Simulation summary

[r²SCAN+rVV10] Hg3InI4 (021) surface (space group Cmcm): surface energy γ = 0.2 J/m²
[r2SCAN] Na3AlAs2 (space group Ibam), (141) surface: surface energy γ = 0.5 J/m²
[r2SCAN] Zn2Ni3SbO8 (211) surface (space group P4_332): surface energy γ = 1.4 J/m²
[r2SCAN] RbW2O6 (space group R3m), (20-25) surface (remark: perhaps lowered by a distortion): surface energy γ = 0.7 J/m²
[r2SCAN] AgAu5 (111) surface (space group Cm): surface energy γ = 0.9 J/m²
[r2SCAN] TiNbRe2 (space group Fm-3m), (210) surface: surface energy γ = 3.5 J/m²
[r2SCAN] 1H-CaAlSi (space group P-6m2), (0001) surface: surface energy γ = 1.0 J/m²
[r2SCAN] Hg (space group R-3m), (02-21) surface: surface energy γ = 0.3 J/m²
[r2SCAN] Pd6Si (113) surface (space group Cmcm): surface energy γ = 1.5 J/m²
[r2SCAN] V2GeC (space group P63/mmc), (20-21) surface: surface energy γ = 2.0 J/m²
[r2SCAN] Ba5Nb2O10 (001) surface (space group Cmc2_1) (remark: may be polar): surface energy γ = 1.2 J/m²
[r2SCAN] AgFeS2 (100) surface (space group I-42d) (remark: may be polar): surface energy γ = 0.7 J/m²
[r2SCAN] CsRb7Na16Sb8Se32 (100) surface (space group I-42m): surface energy γ = 0.3 J/m²
[r2SCAN] La2NbO5 (110) surface (space group C2/m): surface energy γ = 0.8 J/m²
[r²SCAN+rVV10] Tl2BiSbTe4 (101) surface (space group P2/m): surface energy γ = 0.4 J/m²
[PBEsol] Ca7Au(O2)8 (01-1) surface (space group P1): surface energy γ = 0.5 J/m²
[r2SCAN] Ag3SnTe3 (space group R-3), (0001) surface: surface energy γ = 0.2 J/m²
[r2SCAN] A15 Nb3Ge (221) surface: surface energy γ = 2.1 J/m²
[r2SCAN] Ba3CuGa2 (130) surface (space group C2/c): surface energy γ = 0.5 J/m²
[r2SCAN] Zr3CdN (space group Pm-3m), (211) surface: surface energy γ = 2.0 J/m²
[r2SCAN] Ba4CaPdSi8B4O28 (010) surface (space group Fmm2) (remark: perhaps lowered by a distortion): surface energy γ = 1.2 J/m²
[r2SCAN] CdZr4N3 (10-11) surface (space group P6_3/mmc): surface energy γ = 1.9 J/m²
[r2SCAN] Ti10Ga3Sb3 (0001) surface (space group P-62m): surface energy γ = 1.5 J/m²
[r2SCAN] Ta4BeB3 (013) surface (space group Amm2): surface energy γ = 3.7 J/m²
[r²SCAN+rVV10] K4ZnAs2 (space group R-3m), (10-17) surface: surface energy γ = 0.3 J/m²
[r²SCAN+rVV10] stannite-type Cu2ZnSnSe4 (111) surface: surface energy γ = 0.6 J/m²
[r2SCAN] In7Ga24VN32 (111) surface (space group P-43m): surface energy γ = 2.2 J/m²
[r²SCAN+rVV10] Bi7RhBr8 (space group P21/c), (100) surface: surface energy γ = 0.2 J/m²
[r²SCAN+rVV10] Ni3Se8 (02-21) surface (space group R-3): surface energy γ = 0.7 J/m²
[r2SCAN] ZrBe8Sn7As12P4 (space group P1), (230) surface (remark: may be polar): surface energy γ = 0.9 J/m²
[r2SCAN] RhSnS (space group P21/c), (001) surface: surface energy γ = 0.9 J/m²
[r2SCAN] TlGa7Al24N32 (100) surface (space group Cm): surface energy γ = 2.1 J/m²